Calculated properties

| Compound | Space group | Case | Theory | Result |
|---|---|---|---|---|
| Zr4FeCo | I422 | Mo dopant on a Zr site, 1 in every 16 substituted | r²SCAN | mean density of states in a window of roughly ±0.4 eV centred on E_F 0.998 states/eV per atom |
| Sc2AlInSe6 | Cm | - | PET-MAD-S 1.6+D3(BJ) (machine-learned potential) | formation energy -1.34 eV atom⁻¹ |
| SrLa2Ni9 | R-3m | neutral Ni vacancy (site 2 of 3), 36-atom host supercell | GGA-PBEsol | mean outward displacement of first-shell atoms from the defect site 0.065 Å; largest displacement magnitude among host-lattice atoms 0.286 Å |
| Ca3Pd2Ag | P4/mmm | Mg dopant on an Ag site, 1 in every 4 substituted | r²SCAN | mean density of states in a window of roughly ±0.4 eV centred on E_F 0.385 states/eV per atom |